First-principles data

[GGA-PBEsol] (010)-oriented monoclinic Ti3Se4 surface (C2/m), slab thickness = 8.7 Å: specific surface energy = 0.9 J/m^2
[PBEsol+U] HoTl3 (Pm-3m): net spin moment = 1.0 μ_B/atom